At the HSE06 level, Fr2WOCl5 (I4mm) ((001) in-plane biaxial strain of +1%) (remark: doubtful: the average over energy may be far from the value at the Fermi level itself, and can even change the other way) shows a mean density of states in a window of roughly ±0.2 eV centred on EF of 0.524 states/eV per atom.
At the optB86b-vdW level, NbRu2Al intermetallic (Fm-3m) shows a mean density of states in a window of roughly ±0.2 eV centred on EF of 0.076 states/eV per atom.
According to PBEsol, IrB3 (iridium boride) (P-6m2) has a mean density of states in a window of roughly ±0.2 eV centred on EF of 0.393 states/eV per atom, an average Fermi velocity of 5.905 10⁵ m/s, a direction-averaged Drude plasma frequency of 7.078 eV, a free-carrier plasma energy in the ab plane of 5.217 eV, an ωp ∥ c of 9.791 eV and a (ρλ)_avg over directions of 6.755 10⁻¹⁶ Ω m².
According to r2SCAN+SOC, BaSbAs (Amm2) (at 3 GPa) (remark: doubtful) has a mean density of states in a window of roughly ±0.2 eV centred on EF of 0.255 states/eV per atom.
According to MS-PBEl, Ti2GaC (R-3m) has a mean density of states in a window of roughly ±0.2 eV centred on EF of 0.324 states/eV per atom and an average Fermi velocity of 4.603 10⁵ m/s.
According to HSE06, NbRuMo4 intermetallic (Cmm2) has a mean density of states in a window of roughly ±0.2 eV centred on EF of 0.645 states/eV per atom.
According to v2-sregTM, HfNbCr4 (F-43m) has a mean density of states in a window of roughly ±0.2 eV centred on EF of 0.607 states/eV per atom.
According to r2SCAN+SOC, La2PdCuGe2 (P-6m2) (+2.4% uniaxial strain along [1-100], other dimensions held) has a mean density of states in a window of roughly ±0.2 eV centred on EF of 0.557 states/eV per atom, a total energy per atom referenced to zero strain of 6.213 meV/atom and a uniaxial normal stress (compression negative) of 3.530 GPa.